Task: estimate the HSE06 hybrid DFT result for Pd migration by the interstitial mechanism in wurtzite GaN [P63mc] (path: the lowest for long-range travel within one plane, charge +2) (remark: a change of spin could lower the barrier; a rival form or path lies close; the supercell may bias an open shell's anisotropy; not checked against measurements).
Answer: lowest principal component of the activation elastic dipole tensor, transition state minus the orientation average of the ground state (positive if the crystal expands) 1.0 eV, intermediate principal value of the saddle-point elastic dipole tensor relative to the orientation-averaged ground state (positive = expansive) 4.8 eV and ΔP_max, largest principal elastic dipole of the transition state after subtracting the orientation-averaged ground-state dipole (positive for dilatation of the crystal) 7.9 eV

Task: estimate the optB88-vdW on rev-vdW-DF2 geometries result for an ordered monolayer of the carboxylic acid C3H6O2 (R-COOH → RCOO* + H*, R = ethyl, H* on a surface anion) on bare α-Al2O3(0001) slab (remark: this kind of calculation missed its lab check; at one density or more, a surface atom has sunk, which raises the work function, and another form may be as low).
Answer: grafting density σ with minimum energy per molecule (σ = 2.56, 3.41 or 5.11) 3.41 molecules/nm²

Q: What does r2SCAN+rVV10 give for one Ni atom on a free-standing 1H-WS2 sheet with an O impurity on one S site of the upper surface (at the first-order saddle point of the penetration path)?
A: The height above the mid-plane of the sheet is -0.02 Å, the net Bader charge of Ni is 0.17 e, the m_Hirshfeld(Ni) is 0.00 μB, the net spin magnetization is 0 μB, the shortest Ni-W distance is 2.17 Å and the shortest Ni-S distance is 2.38 Å.

Task: estimate the r2SCAN meta-GGA result for substitutional Si on Al sites at the Σ3 (111)[1-10] STGB in CsCl-structured NiAl (solute coverage 1.76 atoms/nm²).
Answer: minimum Si-Ni distance 2.33 Å, minimum Si-Al distance 2.89 Å, Bader-analysis charge state of the silicon solute (negative = electrons gained) 0.26 e and normal expansion relative to the clean grain boundary -0.01 Å

Q: What does r2SCAN-D4//ωB97X-D3(BJ) give for the gas-phase dissociative ionization e⁻ + SnOF → SnO⁺ + F + 2 e⁻ (remark: not checked against measurements)?
A: The minimum energy thermochemically required for the reaction at 0 K is 12.75 eV.

Task: estimate the r2SCAN with half a core hole result for an O atom (of a hydroxyl; neighbours In at 2.11 Å (which has 6 O), In at 2.14 Å (6 O); H at 0.980 Å; 0.98 Å from the defect) at interstitial H (charge +1; as a hydroxyl; nearest metals In at 2.6 Å, Zn at 2.6 Å, In at 2.6 Å, Ga at 2.7 Å and Zn at 2.9 Å) in a-InGaZnO4 cooled at a rate of 3 × 10¹² K/s (1 eV broadening applied, energy calibrant: measured ZnO peak) (remark: not checked against measurements; a learned potential made the glass; includes a lasting rearrangement of the glass).
Answer: absorption cross-section at the only O K-edge peak 1.38 Mb

Q: What does r2SCAN+rVV10 give for the reaction Cl(g) → Cl(surface) on Cu(100) + 1.0 Cl/nm² (adsorbed on the bare surface) (1.01 nm² surface cell) (remark: this method missed its lab check)?
A: The mean energy of reaction for building up this coverage from zero is -3.79 eV.

Q: What does r2SCAN meta-GGA give for a Ga atom (bonded to 5 O; 3.79 Å from the defect) at an O vacancy (charge 0; the missing O was bonded to 1 In, 1 Ga and 2 Zn; nearest metals Ga at 1.5 Å, Zn at 1.5 Å, Zn at 2.3 Å, In at 2.7 Å and Ga at 3.4 Å) in amorphous In-Ga-Zn-O (In:Ga:Zn = 1:3:2) (remark: not checked against measurements; a learned potential made the glass; with the core hole its sign may differ)?
A: The initial-state contribution to the Ga 1s binding energy shift from the average over Ga atoms in the defect-free film is 0.09 eV and the initial-state Ga 1s core-level shift (CLS) from the same atom's binding energy in the pristine structure is -0.09 eV.

Task: estimate the r2SCAN+rVV10 result for P42/nmc tetragonal ZrO2 containing 12.5% gallium and 12.5% niobium on the metal sites (zero stress, one Zr24Ga4Nb4O64 special quasirandom structure (SQS)) (remark: this method missed its lab check; the tetragonal cell is distorted, and is tetragonal only on average; the cell is held, and may deform if free; linear only in small fields).
Answer: ⟨ε^S⟩, static relative permittivity 55.0, smallest principal component of the clamped static dielectric tensor 18.9, intermediate principal static dielectric constant at constant strain 51.7 and largest principal low-frequency dielectric constant, clamped (fixed strain) 94.3

Q: What does transition-state theory on r2SCAN+rVV10 give for the reaction Cl* + SiHCl3 → H* + SiCl4 on Cl-terminated Si0.5Ge0.5(100)-(2×1) (one Cl per dimer atom) (cell footprint 1.22 nm², gas pressure set to 10 Pa) (remark: this method missed its lab check on sticking probabilities; one random arrangement of the alloy)?
A: The log10 of the net rate per site in s⁻¹ at 150 °C, for this reaction in the absence of competing ones is -18.4, the log10 of the net rate per site in s⁻¹ at 250 °C, for this reaction in the absence of competing ones is -14.9, the log10 of the net rate per site in s⁻¹ at 350 °C, for this reaction in the absence of competing ones is -12.6 and the log10 of the net rate per site in s⁻¹ at 450 °C, for this reaction in the absence of competing ones is -10.8.

Task: estimate the ωB97M-V//ωB97X-D3(BJ) result for gaseous SiFCl2I (name: dichlorofluoroiodosilane).
Answer: I 5p component of the MO hosting the attached electron after geometry relaxation of the anion 29 %, Si 3s component of the MO hosting the attached electron after geometry relaxation of the anion 29 %, Cl 3p component of the MO hosting the attached electron after geometry relaxation of the anion 18 %, Si 3p component of the MO hosting the attached electron after geometry relaxation of the anion 16 %, proportion of the added electron's orbital lying outside the occupied shells of the free atoms at the optimized anion geometry 5 % and RMS orbital radius of the additional electron in the relaxed negative ion 2.4 Å

Q: What does ωB97M-V/SMD//B3LYP-D4 give for the third transition state in the aqueous cleavage of the Si-O bond of Si(OH)2-O in the ring Si(OH)2O(SiH2O)2 (a cluster model of strained SiO2) by acid hydrolysis with H3O⁺ (3 further explicit waters, etchant at 1 mol/L, associative path; at this point: Si-O breaks and H transfer)?
A: The Wiberg index of the scissile Si–O bond to the leaving group is 0.26, the charge of the central Si in Knizia's intrinsic atomic orbital scheme is 1.91 e and the q_IAO(leaving O) is -0.87 e.